## Pd4FeNi4 in I4/mmm
GGA-PBEsol results
electronic DOS in a window of about ±0.2 eV centered on the Fermi energy: 0.892 states/eV per atom
spin polarization near EF: -61.01 %
largest on-site spin moment: 3.018 μ_B

## CoPt7Ge4 in Pm
optPBE-vdW results
electronic DOS in a window of about ±0.4 eV centered on the Fermi energy: 0.390 states/eV per atom

## La2SnI2 in R-3m
r2SCAN+D3(BJ) results
electron effective mass m*: 0.40 m_0

## TaZn in P4/nmm
GGA-PBEsol results
electronic DOS in a window of about ±0.2 eV centered on the Fermi energy: 0.862 states/eV per atom
⟨vF⟩: 4.167 10⁵ m/s

## Zr2MnIr2CuAl2 in Fmm2, +0.75% biaxial strain in the (100) plane
MACE-MPA-0 (machine-learned potential) results
average volume per atom: 15.7 Å³ per atom

## ordered TiSSe0.5Te0.5 in Cm
rev-vdW-DF2 results
average volume per atom: 21.7 Å³ per atom

## V4Mo3Ru2 in P-3m1
GGA-PBEsol results
electronic DOS in a window of about ±0.2 eV centered on the Fermi energy: 0.706 states/eV per atom

## LaScO2Se in Cmcm, +3.6% uniaxial strain along [100]
r²SCAN results
theoretical Eg: 2.46 eV

## carbon dioxide phase III
rVV10 results
reciprocal of the direction-averaged inverse hole effective mass: 2.562 m_0

## VPtS4 in P2/m
vdW-DF-C09 results
electronic DOS in a window of about ±0.2 eV centered on the Fermi energy: 0.414 states/eV per atom
spin polarization near EF: 78.47 %
largest on-site spin moment: 1.181 μ_B

## Li2SrNb2O7 in I4/mmm, +0.5% biaxial strain in the (001) plane
HSE results
theoretical Eg: 3.00 eV

## Cd3S2Se in R3m
r²SCAN results
shear modulus (VRH average): 16.20 GPa
Young's modulus E in the Hill approximation: 44.39 GPa
stiffness matrix element C11: 80.28 GPa
stiffness matrix element C12: 48.73 GPa
stiffness matrix element C13: 41.41 GPa